Calculated properties

crystal, symmetry, functional, mean distance between the magnesium site and the 9 closest atoms [angstrom]
MgAs2, P21/m, DFT-PBEsol, 2.909